rev-vdW-DF2//r²SCAN+rVV10 predicts that the etch step (*Si)SiI3 → *SiI + SiI2(g) (SiI2 leaving; once the site has reacted with 2 HI) on H-terminated Si(100)-(2×1) (one H per dimer atom) (periodic slab with a lateral area of 1.18 nm²) (remark: not checked against measurements; may include the relief of strain in an etched pit) has a reaction energy (to the adsorbed products, before desorption) of 0.71 eV. ωB97M-V//r²SCAN+rVV10 gives the ligand transfer F* + Si(CH3)3(NMe2) → NMe2* + SiF(CH3)3, which hands NMe2 to a top Zn atom (originally bonded to 5 F) on (110) surface of ZnF₂ (lateral cell area of 1.65 nm²) (remark: not checked against measurements) a reaction energy (from the separated reactants to the separated products, in the surface's lowest form found) of -0.11 eV. rev-vdW-DF2 gives the surface reaction Ru(CH₃CH(CH₂)CH₃)Cl(CO)₃(ads) → RuCl(CO)₃(ads) + CH₃CH(CH₂)CH₃(ads) on RuAl(110) with mixed Al/Ru termination (remark: this method puts whole depositions too far uphill; a ligand is bound by another atom than usual) a reaction energy (each species adsorbed separately) of -0.35 eV. optB88-vdW//rev-vdW-DF2 gives AlH(CH₃)₂* dissociating to Al(CH₃)₂* + H* on Al/Ni-terminated NiAl(110) at 1.2 iPr-dad/nm² (1.64 nm² cell, iPr-dad: 1,4-diisopropyl-1,4-diazabutadiene) (remark: this method puts whole depositions too far uphill) a reaction energy (each species adsorbed separately) of -0.07 eV. r²SCAN+rVV10//rev-vdW-DF2 gives the reaction SiH₃Cl* → SiH₂Cl* + H* on Co/Si-terminated CoSi(100) precovered with 1.9 (EtCp) per nm² (simulation cell of 1.56 nm² in the surface plane) (remark: not checked against measurements; it may split as it lands; the slab's lower magnetic state isn't used) a reaction energy (each species adsorbed separately) of -0.14 eV. optB88-vdW//rev-vdW-DF2 predicts that the reaction Rh(cyclo[CH2CH2CHCHCH2CHCHCH])(EtCp)* → Rh(EtCp)* + cyclo[CH2CH2CHCHCH2CHCHCH]* on Rh(100) (remark: this method puts whole depositions too far uphill; a bond is so stretched that an adsorbate may be little more than its pieces) has a reaction energy (each species adsorbed separately) of -0.64 eV. RPBE//rev-vdW-DF2 predicts that the dissociation of adsorbed SiH₂ into adsorbed SiH and H on the Si/Ti-terminated Ti₅Si₃(0001) surface (remark: not checked against measurements; the program warned about an electronic state) has a reaction energy (each species adsorbed separately) of -0.80 eV. optB88-vdW//rev-vdW-DF2 gives the reaction Si2H6* → 2 SiH3* on Si-terminated NbSi2(10-12) precovered with 13.7 Si per nm² (1.53 nm² cell) (remark: not checked against measurements; the layer has a lower arrangement that the search missed) a reaction energy (each species adsorbed separately) of -1.07 eV.